Compound	Space group	Case	Theory	Remark	Isotropic ⁷³Ge hyperfine coupling a [MHz]	Axial ⁷³Ge hyperfine coupling b (A∥ = a + 2b) [MHz]
diamond-cubic germanium	Fd-3m, #227	divacancy (V2) (Vac_Ge–Vac_Ge), at the measured lattice, charge -3, spin 1/2, about C1 symmetry, nucleus: Ge with 3 Ge at 2.48 to 2.50 Å, 3.34 Å from the atom with the most spin	PBEsol on HSE06 geometries	probably depends on the cell's size; sensitive to the k-mesh; rough, as it's sensitive to the k-mesh; the isotropic part lacks core polarization	-8.30	-0.60
zinc-blende SiGe	F-43m	interstitial H next to interstitial O, an ordered alloy, charge 0, spin 1/2, about Cs symmetry, nucleus: Ge with 4 Si at 2.40 Å, 3.85 Å from the atom with the most spin	DD-PBE0 on HSE06 geometries	this charge is never the stable one; the isotropic part lacks core polarization	-19.8	-2.47
rutile germania	-	Al incorporated on the Ge sublattice, charge 0, spin 1/2, about Cs symmetry, nucleus: Ge with 6 O at 1.83 to 2.02 Å, 2.02 Å from the atom with the most spin	HSE06 hybrid DFT	the isotropic part lacks core polarization	5.31	0.18
diamond cubic silicon	Fd-3m, #227	Ge-Zn pair (Ge_Si–Zn_Si), charge +1, spin 3/2, about C3v symmetry, nucleus: Ge with 3 Si at 2.39 Å and 1 Zn at 2.49 Å, part of the defect, 2.49 Å from the atom with the most spin	DD-PBE0 on HSE06 geometries	the ground state is unsure; probably depends on the cell's size; sensitive to the k-mesh; the isotropic part lacks core polarization	-5.82	-3.87